Compound & Case & Method & Remark & Result \\
\hline
pristine ($\bar{1}$11) facet of monoclinic-phase ZrO$_{2}$ & ordered monolayer of the carboxylic acid C13H23F3O2 (R-COOH → RCOO* + H*, R = 12,12,12-trifluorododecyl, H* on a surface anion), packing density 4.51 molecules/nm², 2 per supercell & BEEF-vdW on rev-vdW-DF2 geometries & not checked against measurements & reaction energy per molecule (from the uncoated surface and the gas, negative if favourable) -1.91 eV \\
bare Pt(111) & reaction TiCl3* → TiCl2* + Cl* (further dissociation; following TiCl4 → TiCl3* + Cl*; the grafted Ti is bonded to three Pt of the surface), 1.07 nm² cell & r²SCAN+rVV10 & its electronic state is in doubt; the saddle covers only part of the step; the saddle may be that of another motion & Ti-Cl distance at the transition state (a bond that the reaction breaks) 4.24 Å; lower bound on the transition state's imaginary frequency 39 cm-1 \\